First-principles data

| Crystal | Space group | System | Theory | Remark | Conduction-band effective mass [m0] | expt. |
|---|---|---|---|---|---|---|
| tin magnesium oxide (SnMgO2) | - | two-dimensional crystal, strained +1% along both in-plane axes | DFT (LDA) | doubtful: it relaxed to a cell whose proportions differ from the given one's by over 8% | 0.80 | - |
| boron suboxide | R-3m | -3% axial strain in the [0001] direction | DFT-PBEsol | - | 0.34 | - |
| Ba3Zr2O7 | I4/mmm | +3% shear strain between [110] and [001] | DFT-PBEsol | - | 0.51 | - |
| As1 Hg1 In1 S3 | Cc | - | DFT-PBEsol | doubtful | 0.63 | - |
| Na4BN2Cl | P4/mmm | - | DFT-PBEsol | - | 0.65 | - |
| tantalum niobium oxide (TaNbO5) | Pm | +1% axial strain in the [001] direction | DFT (LDA) | doubtful | 0.66 | - |
| 6H-silicon carbide | - | -0.8% equibiaxial strain in (0001) | mBJ | - | 0.63 | unstrained SiC (6H, P63mc): electron mass = 0.69 m_e |
| LaOH | Fddd | - | optB88-vdW | - | 0.57 | - |
| cesium hexafluoroantimonate | R-3 | - | PBE+D3(BJ) | - | 0.83 | - |
| C5 Si3 Ti2 | P3m1 | +1% axial strain in the [0001] direction | DFT-PBEsol | doubtful | 0.94 | - |
| willemite-II silicon nitride | - | - | DFT-PBEsol | - | 0.73 | Si3N4 (amorphous): electron mass = 0.5 m_e (film, approximate value) |
| Ga3AlN4 | P3m1 | +1% biaxial strain in the (0001) plane | DFT-PBEsol | - | 0.21 | - |
| tetragonal strontium magnesium tungstate | - | under 10 GPa pressure | DFT-PBE | doubtful | 1.18 | - |
| barium zinc iron hydride (BaZnFeH6) | F-43m | - | DFT-PBEsol | - | 1.15 | - |
| nickel zinc titanium oxide (NiZnTi2O6) | R3 | uniaxial ε_[1-100] = -3%, ε⊥ = 0 | DFT-PBEsol | doubtful | 2.44 | - |
| HfSn3O8 | C2/m | - | DFT-PBEsol | - | 0.26 | - |